## zinc blende gallium arsenide (space group F$\bar{4}$3m, #216), H$_{i}$–V$_{Ga}$ center, charge -1, spin 1/2, about Cs symmetry, nucleus: As with 3 Ga at 2.43 to 2.46 Å, with the most spin, mean of 2 alike
PBEsol on HSE06 geometries results
remark: probably depends on the cell's size; the isotropic part lacks core polarization; in a test radical the isotropic part was over 25% off the all-electron value
isotropic hyperfine coupling to arsenic-75: 211 MHz
⁷⁵As anisotropic HFCC (A∥ − A$_{iso}$)/2: 56.5 MHz